## RhSbSe (P213), at 10 GPa
GGA-PBEsol results
V/N: 18.3 Å³/atom

## monoclinic GaCuSeS (Cc, #9)
HSEsol results
directionally averaged hole effective mass (harmonic mean): 0.355 m_e
G<sub>H</sub>: 36.13 GPa
Young's modulus (Voigt–Reuss–Hill average): 94.28 GPa
largest normal-mode wavenumber at the simulation cell's Brillouin-zone center: 357.5 cm⁻¹
excess enthalpy over a mechanical mixture of I-42d CuGaSe<sub>2</sub> and I-42d CuGaS<sub>2</sub>: 5.003 meV/atom
ν<sub>H</sub>: 0.305